Simulation summary

Task: estimate the DFT-r2SCAN result for Li$_5$YS$_4$ [Immm, #71].
Answer: density 2.26 g/cm³, energy above competing phases 44 meV/atom and cohesive energy 4.09 eV/atom

Task: estimate the DFT-r2SCAN result for BaCaGe [Pnma].
Answer: bulk modulus 32 GPa

Q: What does BEEF-vdW give for Ba$_3$CaPd [Cm, #8]?
A: The density is 4.03 g/cm³, the energy above competing phases is 38 meV/atom and the states at Fermi level is 0.81 per eV per atom.

Q: What does r²SCAN+DMFT at 600 K with a fixed double counting give for Mn2Fe7 [P-3m1]?
A: The resistivity's change with a tenth of the assumed scattering rate is 7 %, the paramagnet's power factor at 600 K by DMFT is 0.0 μW/(cm K²) and the paramagnet's electronic thermal conductivity at 600 K by DMFT is 16.4 W/(m K).

Q: What does DFT-HSE06 give for LaSc$_3$Te$_6$ [C2, #5]?
A: The net magnetic moment is 0.00 μB per atom.

Task: estimate the the Boltzmann equation for a metal (on r²SCAN's electron-phonon coupling, with PBEsol's spin-orbit correction) result for HfTa3C4 [Pm-3m].
Answer: mean free path of electrons at 300 K in r2SCAN, with any correction for spin-orbit coupling 4.3 nm, phonon-limited resistivity at 300 K in r2SCAN, with any correction for spin-orbit coupling 21.36 μΩ cm, resistivity at 300 K of a square wire 8 nm wide in r2SCAN, with any correction for spin-orbit coupling 27.5 μΩ cm, Drude lifetime of the electrons at 300 K 4.28 fs, ratio of the highest to the lowest resistivity by direction in r2SCAN, with any correction for spin-orbit coupling 1.00 and phonon-limited resistivity at 300 K along the best direction in r2SCAN, with any correction for spin-orbit coupling 21.36 μΩ cm

Task: estimate the DFT-r2SCAN result for Y$_6$C$_3$Te$_2$ [C2/m, #12].
Answer: volume 23.5 Å³ per atom

Task: estimate the an optimally tuned hybrid (PBE-based) result for CuZn$_2$InSe$_4$ [I-42m, #121].
Answer: tuned share of exact exchange at short range 32.4 % and spread of the Wannier function that it's tuned on 2.74 Å²

Q: What does PBE0 give for LaZrSbO$_6$ [P312, #149]?
A: The theoretical least direct gap is 5.90 eV, the theoretical band gap with spin-orbit coupling is 5.89 eV, the density is 5.72 g/cm³ and the energy above competing phases is 43 meV/atom.

Q: What does DFT-r2SCAN give for Zr$_2$Fe$_3$Si(11-20) [P6$_3$/mmc, #194]?
A: The surface energy is 2.35 J/m².

Task: estimate the DFT-r2SCAN result for Y$_5$HfIr$_6$(132) [Cmmm, #65].
Answer: work function 3.73 eV

Task: estimate the r²SCAN+rVV10 result for Bi-II(001).
Answer: work function 4.04 eV
Experiment gives Bi (α-As type, R-3m) a work function of 4.3 eV.

Task: estimate the anisotropic Eliashberg theory in r²SCAN result for Sc$_4$RuAl$_3$ [P4/mmm, #123].
Answer: superconducting temperature by anisotropic Eliashberg theory in r2SCAN, with any correction for spin-orbit coupling 0.0 K

Task: estimate the DFT-r2SCAN result for Ti$_3$SnO [Cmcm, #63].
Answer: density 6.24 g/cm³, energy above competing phases 59 meV/atom, cohesive energy 5.34 eV/atom and states at Fermi level 0.69 per eV per atom

Q: What does r²SCAN+rVV10 with independent particles and HSE06's gap give for CsAlS$_2$ [C2/c, #15]?
A: The Abbe number is 27.5, the spread of the onset of absorption between polarisations is 0.22 eV, the electronic permittivity by independent particles is 3.65, the limiting solar efficiency of a film 500 nm thick is 0.0 % and the absorption coefficient at 589 nm is 0.00 per μm.

Q: What does DFT-r2SCAN give for MnBe$_2$ [P6$_3$/mmc, #194]?
A: The mean absorption of a small sphere in water from 400 to 700 nm is 14.5 μm² per μm³.

Q: What does r²SCAN with the gap of HSE06, with independent particles give for Sr$_2$VCl$_6$ [P2$_1$/c, #14]?
A: The film's extinction coefficient k at 365 nm is 0.00 and the film's refractive index n at 365 nm is 1.78.

Task: estimate the r²SCAN+D4 result for HfS$_2$I$_2$ [C2/m, #12].
Answer: volume 31.8 Å³ per atom

Task: estimate the time-dependent r²SCAN result for Li2RuO3 [C2/m].
Answer: main peak of electron energy loss by TDDFT 25.2 eV

Q: What does Meep, on r²SCAN give for CaTa$_2$B$_6$ [Immm, #71]?
A: The wire-grid extinction ratio at 365 nm is 24.3 dB and the wire-grid transmittance at 365 nm is 66 %.

Task: estimate the DFT-r2SCAN result for SrPd$_2$Sn$_2$(100) [P2$_1$/m, #11].
Answer: surface energy 0.85 J/m²

Task: estimate the linear response in r²SCAN result for ScNbB$_3$ [Cmcm, #63].
Answer: electron-phonon coupling λ in r2SCAN, with any correction for spin-orbit coupling 0.32

Q: What does r²SCAN+rVV10 give for AgMg$_2$AlSe$_4$ [I-42m, #121]?
A: The net magnetic moment is 0.00 μB per atom.

Task: estimate the r²SCAN+rVV10 result for aluminate sodalite Sr$_4$Al$_6$O$_{12}$Se(211).
Answer: surface energy 1.44 J/m²